Simulation summary

Formula	Space group	Method	Result
ordered Ta0.5Nb0.5C	P-6m2, #187	GGA-PBE	second-order elastic constant C33 601.2 GPa; second-order elastic constant C44 86.63 GPa
HfTi2N2O	I4mm	GGA-PBEsol	second-order elastic constant C33 498.9 GPa; second-order elastic constant C44 86.82 GPa; Poisson's ratio (Hill) 0.282; speed of sound (longitudinal, polycrystalline) 7.160 km s⁻¹; polycrystalline transverse sound velocity 3.944 km s⁻¹; ΘD (elastic) 603.5 K
MgOsO3	R-3c, #167	GGA-PBE	second-order elastic constant C33 181.8 GPa; second-order elastic constant C44 74.59 GPa; maximum zone-centre vibrational frequency of the computational cell 626.7 1/cm; Poisson's ratio (Hill) 0.359; speed of sound (longitudinal, polycrystalline) 5.896 km s⁻¹; polycrystalline transverse sound velocity 2.764 km s⁻¹
Hg2Zn4Se5Te	P3m1, #156	GGA-PBEsol	second-order elastic constant C33 107.8 GPa; second-order elastic constant C44 16.79 GPa; Poisson's ratio (Hill) 0.342
Cd2Hg2ZnTe5	R3m, #160	rev-vdW-DF2	second-order elastic constant C33 48.06 GPa; second-order elastic constant C44 10.50 GPa; Poisson's ratio (Hill) 0.352
HfZrTiSiO8	I-4m2, #119	GGA-PBE	second-order elastic constant C33 410.8 GPa; second-order elastic constant C44 54.58 GPa; maximum zone-centre vibrational frequency of the computational cell 923.7 1/cm; enthalpy of mixing ΔH_mix from the I-4m2 end members Hf2TiSiO8 and Zr2TiSiO8 2.604 meV/atom; Poisson's ratio (Hill) 0.336; speed of sound (longitudinal, polycrystalline) 7.316 km s⁻¹
α-SnO	P4/nmm, #129	PBE+D3(BJ)	second-order elastic constant C33 39.69 GPa; second-order elastic constant C44 28.88 GPa
InAl2As2Sb	P3m1, #156	LDA	second-order elastic constant C33 121.4 GPa; second-order elastic constant C44 27.54 GPa; Poisson's ratio (Hill) 0.285; empirically estimated Vickers hardness 4.569 GPa
SnGeSeTe	R3m, #160	rev-vdW-DF2	second-order elastic constant C33 38.38 GPa; second-order elastic constant C44 26.62 GPa; Poisson's ratio (Hill) 0.243; speed of sound (longitudinal, polycrystalline) 3.354 km s⁻¹; polycrystalline transverse sound velocity 1.955 km s⁻¹; ΘD (elastic) 210.4 K
Pt2SSe2Te	P3m1, #156	PBE+D3(BJ)	second-order elastic constant C33 65.66 GPa; second-order elastic constant C44 46.67 GPa; Poisson's ratio (Hill) 0.248
GaInS3	R-3, #148	GGA-PBEsol	second-order elastic constant C33 133.8 GPa; second-order elastic constant C44 21.60 GPa; maximum zone-centre vibrational frequency of the computational cell 348.6 1/cm; Poisson's ratio (Hill) 0.351; speed of sound (longitudinal, polycrystalline) 5.152 km s⁻¹; polycrystalline transverse sound velocity 2.468 km s⁻¹
Pb6S5Se	P-3m1, #164	GGA-PBEsol	second-order elastic constant C33 84.62 GPa; second-order elastic constant C44 50.20 GPa; Poisson's ratio (Hill) 0.267; speed of sound (longitudinal, polycrystalline) 3.605 km s⁻¹; polycrystalline transverse sound velocity 2.033 km s⁻¹; ΘD (elastic) 226.9 K